First-principles data

Compound	Symmetry	System	Functional	Remark	Result
hydroxylated monoclinic ZrO2(-111), with 4.5 bridging OH per nm²	-	Si atom (bonded to 4 Cl, and to 2 O of the surface) of intact adsorbed SiCl4, coverage 0.75 per nm²	HSE06 ΔSCF on r2SCAN+rVV10 geometries	not checked against measurements; partly dissociated, with a bond stretched by over 18%; a bond of the surface opens	core-level Si 2p3/2 binding-energy shift (relative to Si bonded to 4 Cl in gaseous SiCl4) -2.39 eV
Mo₃Si	Pm3̄n	Zn interstitial migration	DFT-r2SCAN	not checked against measurements	migration barrier (in all three dimensions) 1.07 eV; solution energy at the highest saddle (against bulk Zn) 7.14 eV
interstitial O near the interface of Al2O3 on cation-terminated In0.5Ga0.5As(001)	-	0.7 Å into the In0.5Ga0.5As from interface 2, the lower cation-terminated (001) face of In0.5Ga0.5As against Al2O3, bonded to 1 Al + 1 Ga + 1 In at charge 0, bonded to 1 Al + 1 Ga at charge -2	DFT-HSE06	one site in one model; the defect moves or rebonds away from this site; not converged with the cell's size; this method missed its lab check	effective correlation energy U (charge -1) -1.01 eV
Mg₃CdTe₄	P4̄3m	substitutional Ir impurity at the Cd site, atomically ordered alloy	r2SCAN+rVV10 with HSE06 band edges	such peaks were too low in GaN	emission peak if radiative (electron capture at charge +1) 1.57 eV